Calculated properties

- Cd_BV_N centre in freestanding single-layer hexagonal BN: r²SCAN+rVV10 (remark: depends on the cell's size; not checked against measurements) pairing energy for neutral defects (positive = bound) 6.93 eV
- H_ad–Y_W complex, free-standing 2H-phase WS₂ single layer: rev-vdW-DF2 (remark: the same atoms are lower as another defect; not checked against measurements) pairing energy for neutral defects (positive = bound) 1.59 eV